Task: estimate the HSE06 on r2SCAN geometries (VASP) result for Zr on Si's site at the I3 (T2) stacking fault on (0001) in Si [P63/mmc] (charge 0) (remark: not checked against measurements).
Answer: E$_{seg}$ at the site nearest the fault plane, negative for binding 0.514 eV and E$_{seg}$ at the most stable site near the fault, negative for binding -0.013 eV

Task: estimate the RPBE on r2SCAN geometries result for Rh on Ru's site at the I1 stacking fault on (0001) in hexagonal Ru [P6$_3$/mmc] (remark: not checked against measurements; the reference site may not be converged).
Answer: E$_{seg}$ at the site nearest the fault plane, negative for binding -0.109 eV

Task: estimate the PBEsol on rescaled r2SCAN geometries (VASP) result for Sn on Ge's site at the intrinsic stacking fault on (111) in Ge [Fd-3m] (charge 0) (remark: not checked against measurements).
Answer: E$_{seg}$ at the site nearest the fault plane, negative for binding -0.041 eV

Q: What does RPBE on r2SCAN geometries give for Au on Ir's site at the intrinsic stacking fault on (111) in cubic Ir [Fm$\bar{3}$m] (remark: not checked against measurements)?
A: The E$_{seg}$ at the site nearest the fault plane, negative for binding is -0.144 eV.

Task: estimate the PBEsol on r2SCAN geometries result for Bi on As's site at the intrinsic stacking fault on (111) in cubic AlAs [F$\bar{4}$3m] (charge 0) (remark: not checked against measurements).
Answer: E$_{seg}$ at the site nearest the fault plane, negative for binding -0.022 eV

Q: What does RPBE on rescaled rev-vdW-DF2 geometries give for C in place of one Si atom 3.1 Å below the Ni-terminated δ-Ni2Si(100) surface (axes b < a < c) (remark: the same calculation in rev-vdW-DF2 missed its lab check on pure metals)?
A: The segregation energy E$_{seg}$ with respect to the same type of site at a depth of 3.5 Å (negative if this site is favoured) is 0.15 eV.

Q: What does r2SCAN (VASP) give for Te on Si's site at the single Shockley stacking fault (3,1) on (0001) in hexagonal SiC [P6$_3$mc] (4H polytype, Zhdanov numbers counted towards the Si face, charge 0) (remark: not checked against measurements; a lower structure may be missing)?
A: The stacking-fault segregation energy (site closest to the fault plane, bulk k-site reference, negative if favorable) is -0.197 eV.

Task: estimate the PBEsol on r2SCAN geometries result for As on Al's site at the I1 stacking fault on (0001) in hexagonal AlN [P6$_3$mc] (charge 0) (remark: not checked against measurements; a lower structure may be missing).
Answer: E$_{seg}$ at the site nearest the fault plane, negative for binding -0.238 eV

Task: estimate the RPBE on r2SCAN geometries result for Ru on Ta's site at the top of the slip by 1/2[1-11] on (110) in cubic Ta [Im$\bar{3}$m] (remark: not checked against measurements).
Answer: E$_{seg}$ at the site nearest the fault plane, negative for binding 0.232 eV and E$_{seg}$ at the most stable site near the fault, negative for binding 0.015 eV

Q: What does r2SCAN meta-GGA give for Ru on Ni's site at the antiphase boundary on (112) in cubic NiAl [Pm$\bar{3}$m] (with a shift of 1/2[11-1]) (remark: not checked against measurements)?
A: The E$_{seg}$ at the site nearest the fault plane, negative for binding is 0.133 eV and the E$_{seg}$ at the most stable site near the fault, negative for binding is -0.071 eV.

Task: estimate the r2SCAN meta-GGA result for Mo on Pt's site at the intrinsic stacking fault on (111) in cubic Pt [Fm$\bar{3}$m] (remark: not checked against measurements).
Answer: E$_{seg}$ at the site nearest the fault plane, negative for binding -0.060 eV

Q: What does HSE06 on r2SCAN geometries give for Sb on In's site at the antiphase boundary on (110) in InAs [F-43m] (after sliding sideways from the ideal structure, charge 0) (remark: not checked against measurements; the reference site may not be converged)?
A: The E$_{seg}$ at the site nearest the fault plane, negative for binding is -0.346 eV.

Task: estimate the r2SCAN meta-GGA result for interstitial H at the intrinsic stacking fault on (111) in Cu [Fm-3m] (remark: not checked against measurements).
Answer: defect–fault interaction energy at the energetically preferred fault site, negative if attractive -0.055 eV

Task: estimate the RPBE on rescaled r2SCAN geometries (VASP) result for Pt on Au's site at the intrinsic stacking fault on (111) in Au [Fm-3m] (remark: not checked against measurements).
Answer: E$_{seg}$ at the site nearest the fault plane, negative for binding 0.050 eV and E$_{seg}$ at the most stable site near the fault, negative for binding 0.003 eV

Task: estimate the rev-vdW-DF2 result for the Si-terminated IrSi(011) slab with one Ru atom substituted for Si in its uppermost atomic plane (axes b < a < c) (remark: this method missed its lab check on pure metals; reference state: a whole plane shifted sideways, so it may depend on the slab's size).
Answer: segregation energy E$_{seg}$ with respect to the same type of site at a depth of 4.5 Å (negative if this site is favoured) -0.16 eV

Q: What does PBEsol on r2SCAN geometries give for Hf on Sc's site at the antiphase boundary on (111) in cubic Al$_3$Sc [Pm$\bar{3}$m] (with a shift of 1/2[1-10]) (remark: not checked against measurements)?
A: The E$_{seg}$ at the site nearest the fault plane, negative for binding is -0.152 eV.

Q: What does HSE06 on r2SCAN geometries (VASP) give for Se on P's site at the coherent twin boundary on (111) in InP [F-43m] (a rotation twin, charge +1) (remark: not checked against measurements; uncertain by about 0.005 eV from the potential step across the fault)?
A: The dopant segregation energy at the site closest to the fault plane, taken from the side of the polar fault with the lower dopant energy, negative values meaning segregation is favored is -0.006 eV.

Q: What does r2SCAN meta-GGA give for Sc on Zn's site at the prismatic stacking fault on (11-20) in hexagonal ZnO [P6$_3$mc] (with a shift of 1/2[1-101], charge +1) (remark: not checked against measurements)?
A: The E$_{seg}$ at the site nearest the fault plane, negative for binding is 0.007 eV and the E$_{seg}$ at the most stable site near the fault, negative for binding is -0.052 eV.

Q: What does PBEsol on r2SCAN geometries give for Se on W's site at the coherent twin boundary on (112) in cubic W [Im$\bar{3}$m] (remark: not checked against measurements)?
A: The E$_{seg}$ at the site nearest the fault plane, negative for binding is -0.170 eV and the E$_{seg}$ at the most stable site near the fault, negative for binding is -0.519 eV.

Task: estimate the r2SCAN+rVV10 on rescaled rev-vdW-DF2 geometries result for Ga in place of one Mo atom 3.0 Å below the Mo(100) surface (remark: the same calculation in rev-vdW-DF2 missed its lab check on pure metals; reference state: run without spin, though it may be magnetic).
Answer: segregation energy E$_{seg}$ with respect to the same type of site at a depth of 4.6 Å (negative if this site is favoured) -0.47 eV

Task: estimate the RPBE on rescaled rev-vdW-DF2 geometries result for B in place of one Si atom 3.0 Å below the Co/Si-terminated CoSi(100) surface (remark: the same calculation in rev-vdW-DF2 missed its lab check on pure metals).
Answer: segregation energy E$_{seg}$ with respect to the same type of site at a depth of 4.4 Å (negative if this site is favoured) 0.01 eV

Q: What does RPBE on r2SCAN geometries give for Fe on Ag's site at the top of the slip by 1/6[11-2] on (111) in cubic Ag [Fm$\bar{3}$m] (remark: not checked against measurements)?
A: The E$_{seg}$ at the site nearest the fault plane, negative for binding is 0.019 eV and the E$_{seg}$ at the most stable site near the fault, negative for binding is 0.001 eV.

Q: What does r2SCAN meta-GGA give for Zr on Ru's site at the antiphase boundary on (112) in cubic RuAl [Pm$\bar{3}$m] (with a shift of 1/2[11-1], after sliding sideways from the ideal structure) (remark: not checked against measurements)?
A: The E$_{seg}$ at the site nearest the fault plane, negative for binding is -0.817 eV.

Task: estimate the r2SCAN+rVV10 on rescaled rev-vdW-DF2 geometries result for a single Br-for-W substitution 3.1 Å under the terminating Si plane of tetragonal WSi$_2$(112) (Br relaxes off the site) (remark: the same calculation in rev-vdW-DF2 missed its lab check on pure metals; metastable, as a structure with a displaced host atom lies over 1 eV lower; reference state: metastable, as a structure with a displaced host atom lies lower).
Answer: segregation energy E$_{seg}$ with respect to the same type of site at a depth of 5.1 Å (negative if this site is favoured) -1.34 eV

Task: estimate the HSE06 on r2SCAN geometries result for Ga on In's site at the I2 stacking fault on (0001) in hexagonal InN [P6$_3$mc] (charge 0) (remark: not checked against measurements).
Answer: E$_{seg}$ at the site nearest the fault plane, negative for binding 0.024 eV and E$_{seg}$ at the most stable site near the fault, negative for binding -0.001 eV

Task: estimate the RPBE on r2SCAN geometries result for Sc on Zr's site at the I2 stacking fault on (0001) in hexagonal Zr [P6$_3$/mmc] (remark: not checked against measurements).
Answer: E$_{seg}$ at the site nearest the fault plane, negative for binding 0.088 eV and E$_{seg}$ at the most stable site near the fault, negative for binding 0.016 eV

Q: What does r2SCAN meta-GGA give for Te on Se's site at the coherent twin boundary on (111) in cubic ZnSe [F$\bar{4}$3m] (a rotation twin, charge 0) (remark: not checked against measurements)?
A: The E$_{seg}$ at the site nearest the fault plane, negative for binding is -0.004 eV and the change in fault energy per 1% of sites, estimated for a dilute random solid solution is 0.0 mJ/m².

Task: estimate the PBEsol on r2SCAN geometries result for La on Nb's site at the top of the slip by 1/2[1-11] on (110) in cubic Nb [Im$\bar{3}$m] (remark: not checked against measurements).
Answer: E$_{seg}$ at the site nearest the fault plane, negative for binding -0.448 eV

Q: What does RPBE on r2SCAN geometries give for Zr on Al's site at the top of the slip by 1/6[11-2] on (111) in cubic Al [Fm$\bar{3}$m] (remark: not checked against measurements)?
A: The E$_{seg}$ at the site nearest the fault plane, negative for binding is -0.153 eV.

Q: What does PBEsol on r2SCAN geometries give for Si on Ir's site at the antiphase boundary on (110) in cubic IrAl [Pm$\bar{3}$m] (with a shift of 1/2[1-11], after sliding sideways from the ideal structure) (remark: not checked against measurements)?
A: The E$_{seg}$ at the site nearest the fault plane, negative for binding is -1.156 eV.

Task: estimate the RPBE on rescaled rev-vdW-DF2 geometries result for the Si-terminated CoSi$_2$(111) surface with one Si atom at 1.5 Å depth replaced by B (remark: the same calculation in rev-vdW-DF2 missed its lab check on pure metals; the thin clean slab is slightly more stable with its upper planes slid; reference state: a whole plane shifted sideways, so it may depend on the slab's size).
Answer: segregation energy E$_{seg}$ with respect to the same type of site at a depth of 6.1 Å (negative if this site is favoured) -0.05 eV

Q: What does r2SCAN+rVV10 on rescaled rev-vdW-DF2 geometries give for the Sc-terminated ScSi(010) surface with one Sc atom at 2.6 Å depth replaced by Ge (axes c < a < b) (remark: the same calculation in rev-vdW-DF2 missed its lab check on pure metals; run without spin, though it may be magnetic; reference state: run without spin, though it may be magnetic)?
A: The segregation energy E$_{seg}$ with respect to the same type of site at a depth of 4.8 Å (negative if this site is favoured) is -0.24 eV.